DFT results

hydroxylated anatase TiO2(001), with 4.7 terminal OH per nm², surface O atom (bonded to Ti, and to In of the adsorbate; accepting an H bond from O; 0.1 Å below the adsorbate-free surface's top heavy atom) beside the adsorbed product of the step O-H* + InMe3 → O-InMe2* + CH4, coverage 0.78 per nm² | r2SCAN+rVV10 (remark: the real surface's full reconstruction is left out; the product may have lower forms) | d(O–Ti): 1.74 angstrom | surface–adsorbate O–In bond length: 2.22 angstrom | hydrogen-bond distance to the H of the donor O–H group: 1.55 angstrom